formula  space group  case  functional  input longitudinal modulus for the AMSET calculation [GPa]
Ag2SnCl6  Pnnm  temperature: 900, bands: hse06, carriers: holes, doping: 19  strained cells' stresses (r2SCAN)  31
Ag2GeSe2S  Cmc21  -  strained cells' stresses (r2SCAN+rVV10)  69